YZrNi2 in P21/m was studied in r2SCAN, where its ΔEf equals -0.41 eV per atom.
Within r2SCAN, SnGa2AgBa in Imm2, no. 44 is found to have a ΔEf of -0.43 eV per atom.
TaCrO5 in Pnma, no. 62 was studied in r2SCAN+U, where its ΔEf equals -2.42 eV per atom.
Within r2SCAN+rVV10, SnAg2BaSe4 in Ama2, no. 40 is found to have a ΔEf of -0.85 eV per atom.
Ga5TlI6 in C2/m, no. 12 was studied in r2SCAN+rVV10, where its ΔEf equals -0.34 eV per atom.
Cr3NiB6 in Amm2 was studied in r2SCAN, where its ΔEf equals -0.33 eV per atom.
Within r2SCAN, Ga7Mg3 in C2/m, no. 12 is found to have a ΔEf of -0.05 eV per atom.
Cr2MnNa3Te6 in C2/m, no. 12 was studied in r2SCAN+rVV10, where its ΔEf equals -0.72 eV per atom.
Within r2SCAN, ScPd6O8 in Fm-3m, no. 225 is found to have a ΔEf of -1.11 eV per atom.
In2YNa3O6 in C2/m, no. 12 was studied in r2SCAN, where its ΔEf equals -2.25 eV per atom.
HfInAgTe3 in P2_1/m, no. 11 was studied in r2SCAN+rVV10, where its ΔEf equals -0.56 eV per atom.
C12H6Cl4 in C2/c was studied in r2SCAN+rVV10, where its ΔEf equals -0.05 eV per atom.
InBa2GeSe5 in Cmc2_1, no. 36 was studied in r2SCAN+rVV10, where its ΔEf equals -1.32 eV per atom.
Within r2SCAN+rVV10, C11H12N2O3S in P-1, no. 2 is found to have a ΔEf of -0.28 eV per atom.
Within r2SCAN+rVV10, Pu2PaTl3S6 in C2/m, no. 12 is found to have a ΔEf of -1.46 eV per atom.
Within r2SCAN, Na3Tl5 in I4/mmm is found to have a ΔEf of -0.11 eV per atom.